Calculations on the (001) surface of ScFe4P2 in P42/mnm (8.8 Å film) with r2SCAN meta-GGA (remark: doubtful) yield a work function of 4.24 eV. Calculations on the IrFe3(100) surface in Pmmn (8.0 Å film) with HISS (remark: doubtful: the result may owe much to the strain of another method's geometry) yield a work function of 4.79 eV. Calculations on a slab cut parallel to the (0001) plane of TiGe2 (about 11 Å thick) with HSE12s yield a work function of 4.07 eV. With r2SCAN meta-GGA, we obtain for the AlCuPtZr(110) surface in F-43m (6.7 Å film) a work function of 4.17 eV. Calculations on the PtMoHf2Si2(110) surface in Pmn21 (9.7 Å film) with r2SCAN+rVV10 yield a work function of 4.29 eV. With r2SCAN+SOC, we obtain for the (110) surface of TiNb2Ru3 in P4/mmm (10.7 Å film) a work function of 4.43 eV. Calculations on the Ga2PdLaSi(010) surface in Imm2 (12.6 Å film) with optB88-vdW yield a work function of 3.95 eV. Calculations on the Zn2PdTi(110) surface in F-43m (8.6 Å film) with r2SCAN+SOC yield a work function of 4.37 eV. Calculations on the CuLuAs2(100) surface in P4/nmm (3.8 Å film) with r2SCAN meta-GGA (remark: doubtful) yield a work function of 4.39 eV. With DFT (PBEsol), we obtain for a slab cut parallel to the (010) plane of NiRuMo (about 8 Å thick (on the ordered crystal's own axes)) a work function of 4.93 eV. With DFT (PBEsol), we obtain for the Sc4SiSe3(100) surface in I4/mmm (10.8 Å film) a work function of 3.39 eV. Calculations on a slab cut parallel to the (010) plane of AgF2 (about 11 Å thick, with Br for the outermost F) with HSE06 hybrid DFT (remark: doubtful: this k-mesh is coarse for a metal) yield a work function of 6.63 eV. Calculations on the In8Au(100) surface in I4/mmm (19.6 Å film) with r2SCAN meta-GGA yield a work function of 3.92 eV. Calculations on the Al7Zn2(10-10) surface in P-31m (16.9 Å film) with r2SCAN+D3(BJ) yield a work function of 4.09 eV. Calculations on the ordered TiIn0.8Ga0.2(110) surface in P4/mmm (6.2 Å film) with DFT (PBEsol) yield a work function of 4.17 eV. With WC, we obtain for the ordered W0.625Mo0.375(110) surface in P4/mmm (4.4 Å film) a work function of 4.28 eV. With HSE06 hybrid DFT, we obtain for the (11-20) surface of RuCo3 in P-6m2 (7.7 Å film) (remark: doubtful) a work function of 4.24 eV. With DFT (PBEsol), we obtain for a slab cut parallel to the (10-10) plane of AlPtCa (about 12 Å thick (on the ordered crystal's own axes), with Mg for the outermost Ca) a work function of 3.77 eV. Calculations on the Ag3BaSb2(110) surface in C2/m (8.8 Å film) with DFT (PBEsol) yield a work function of 3.51 eV. With r2SCAN meta-GGA, we obtain for the (0001) surface of Fe9PtPd2 in P-3m1 (19.1 Å film) a work function of 4.89 eV. Calculations on a slab cut parallel to the (10-10) plane of Zr3O (about 8 Å thick, with C for the outermost O) with DFT (PBEsol) yield a work function of 3.15 eV. With r2SCAN meta-GGA, we obtain for the ordered Ba1.5Sr1.5Mg(100) surface in Immm (8.9 Å film) a work function of 2.50 eV. With DFT (PBEsol), we obtain for the (311) surface of Pt in Fm-3m (7.1 Å film) a work function of 5.72 eV. In the lab, Pt (fcc (A1), Fm-3m) shows a work function of 5.3 eV (thermionic). With optPBE-vdW, we obtain for the (11-20) surface of Ti4TaRu3Cu2 in R3m (8.7 Å film) a work function of 4.45 eV. With DFT (PBEsol), we obtain for the Au2CoLa5(100) surface in Pbam (13.5 Å film) a work function of 2.72 eV. Calculations on a (10-10) film of Ta2W9Mo (about 8 Å thick ({211} on the underlying cubic axes)) with HSE06 hybrid DFT yield a work function of 4.26 eV. With r2SCAN meta-GGA, we obtain for a slab cut parallel to the (100) plane of Al5Pd2Zr (about 10 Å thick (on the ordered crystal's own axes)) a work function of 4.52 eV. Calculations on the CrTi4Ge3(101) surface in I4/mcm (8.8 Å film) with DFT (PBEsol) yield a work function of 3.99 eV. Calculations on a (100) film of Ti3PdAl2 (about 10 Å thick ({110} on the underlying tetragonal axes)) with r2SCAN meta-GGA yield a work function of 4.06 eV. Calculations on the NiNbGe(010) surface in Pnma (5.6 Å film) with DFT (PBEsol) yield a work function of 4.67 eV. Calculations on the AgFeSc2(110) surface in P4/mmm (4.4 Å film) with HSE06 hybrid DFT (remark: doubtful) yield a work function of 2.92 eV. With HSE06 hybrid DFT, we obtain for the (100) surface of HfPd4In3 in I4/mmm (9.3 Å film) a work function of 4.52 eV.